DFT results

formula, symmetry, theory, result
Sr2PtSn2, C2/m, r2SCAN, nearest neighbours (Pt–Sn) 2.71 Å; nearest neighbours (Sr–Pt) 3.34 Å; nearest neighbours (Sr–Sn) 3.36 Å
copper antimony disulfide, C2/c, r2SCAN+rVV10, nearest neighbours (Cu–S) 2.14 Å; nearest neighbours (Sb–S) 2.46 Å
(NH4)2ReI6, P4/mnc, r2SCAN+rVV10, nearest neighbours (N–H) 1.03 Å; nearest neighbours (Re–I) 2.73 Å
Ta6Cr7, R-3m, r2SCAN, nearest neighbours (Cr–Cr) 2.41 Å; nearest neighbours (Ta–Ta) 2.64 Å
DyCr2Si2, I4/mmm, r2SCAN, nearest neighbours (Si–Si) 2.38 Å; nearest neighbours (Cr–Si) 2.48 Å; nearest neighbours (Dy–Si) 3.05 Å
Ta6Al7, R-3m, r2SCAN, nearest neighbours (Al–Al) 2.53 Å; nearest neighbours (Ta–Ta) 2.55 Å; nearest neighbours (Ta–Al) 2.81 Å
Rb5TcO4F2, Amm2, r2SCAN, nearest neighbours (Tc–O) 1.83 Å; nearest neighbours (Rb–O) 2.74 Å; nearest neighbours (Rb–F) 2.75 Å
CaPd4As2, P4_2/mnm, r2SCAN, nearest neighbours (Pd–As) 2.53 Å; nearest neighbours (Ca–As) 3.08 Å
SrMgAgIn2, Imm2, r2SCAN, nearest neighbours (Ag–In) 2.75 Å; nearest neighbours (Mg–Ag) 2.82 Å; nearest neighbours (Sr–Ag) 3.52 Å
Na3AgNp3S8, R-3m, r2SCAN, nearest neighbours (Np–S) 2.68 Å; nearest neighbours (Ag–S) 2.81 Å; nearest neighbours (Na–S) 2.87 Å
Cs4OI2, I4/mmm, r2SCAN+rVV10, nearest neighbours (Cs–O) 2.79 Å; nearest neighbours (Cs–I) 3.96 Å
LaMoN3, P4mm, r2SCAN, nearest neighbours (Mo–N) 1.76 Å; nearest neighbours (La–N) 2.50 Å
CaZn6Al, P4/mmm, r2SCAN, nearest neighbours (Zn–Zn) 2.46 Å; nearest neighbours (Zn–Al) 2.56 Å; nearest neighbours (Ca–Zn) 3.20 Å
BaInBi3, Pmn21, r2SCAN+rVV10, nearest neighbours (In–Bi) 2.95 Å; nearest neighbours (Ba–Bi) 3.52 Å
Cu2PdF8, C2/m, r2SCAN+U+rVV10, nearest neighbours (Cu–F) 1.85 Å; nearest neighbours (Pd–F) 1.92 Å
C30H30ClNO6S, P1, r2SCAN+rVV10, nearest neighbours (C–H) 1.08 Å; nearest neighbours (C–O) 1.21 Å; nearest neighbours (C–C) 1.34 Å; nearest neighbours (C–N) 1.41 Å; nearest neighbours (O–S) 1.44 Å; nearest neighbours (C–Cl) 1.74 Å
La5AgGa2, I4/mcm, r2SCAN, nearest neighbours (Ga–Ga) 2.56 Å; nearest neighbours (La–Ga) 3.18 Å; nearest neighbours (La–Ag) 3.33 Å
RhIrPdPt, R3m, r2SCAN, nearest neighbours (Rh–Ir) 2.64 Å; nearest neighbours (Pd–Pd) 2.73 Å; nearest neighbours (Pt–Pt) 2.73 Å
RbAgPuSe2S, P2_1/m, r2SCAN+rVV10, nearest neighbours (Ag–Se) 2.64 Å; nearest neighbours (Pu–S) 2.72 Å; nearest neighbours (Rb–S) 3.38 Å
Ti2NiPdCu2Ga2, P-4m2, r2SCAN, nearest neighbours (Ti–Cu) 2.55 Å; nearest neighbours (Ti–Ni) 2.55 Å; nearest neighbours (Cu–Ga) 2.56 Å; nearest neighbours (Ni–Ga) 2.56 Å; nearest neighbours (Pd–Ga) 2.64 Å
Cs2Mn3Se4, Ibam, r2SCAN+rVV10, nearest neighbours (Mn–Se) 2.52 Å; nearest neighbours (Cs–Se) 3.67 Å
Mg2ZnAl3, R-3m, r2SCAN, nearest neighbours (Zn–Al) 2.62 Å; nearest neighbours (Mg–Al) 3.07 Å
HgPuCl6, C2/m, r2SCAN+rVV10, nearest neighbours (Pu–Cl) 2.56 Å; nearest neighbours (Hg–Cl) 2.62 Å
LaTi2Ir2, I4/mmm, r2SCAN, nearest neighbours (Ti–Ir) 2.55 Å; nearest neighbours (La–Ir) 3.33 Å
Ca5Pt, Pnma, r2SCAN, nearest neighbours (Ca–Pt) 2.87 Å
Ba3Ni, Cmcm, r2SCAN+rVV10, nearest neighbours (Ba–Ni) 2.97 Å
Ba2Cu2FeF11, P32, r2SCAN+U, nearest neighbours (Cu–F) 1.88 Å; nearest neighbours (Fe–F) 1.89 Å; nearest neighbours (Ba–F) 2.65 Å
KZn2TlSb2, P-3m1, r2SCAN+rVV10, nearest neighbours (Zn–Sb) 2.60 Å; nearest neighbours (Zn–Tl) 3.53 Å; nearest neighbours (K–Sb) 3.67 Å
α-LiUO2(AsO4), P-1, r2SCAN, nearest neighbours (As–O) 1.68 Å; nearest neighbours (U–O) 1.77 Å; nearest neighbours (Li–O) 1.92 Å
Na2PbRhF8, P2/m, r2SCAN, nearest neighbours (Rh–F) 1.89 Å; nearest neighbours (Pb–F) 2.23 Å; nearest neighbours (Na–F) 2.30 Å
CaWF5, C2/c, r2SCAN+U, nearest neighbours (W–F) 2.04 Å; nearest neighbours (Ca–F) 2.19 Å
Ba2ScCmO6, Fm-3m, r2SCAN, nearest neighbours (Sc–O) 2.10 Å; nearest neighbours (Cm–O) 2.14 Å; nearest neighbours (Ba–O) 3.00 Å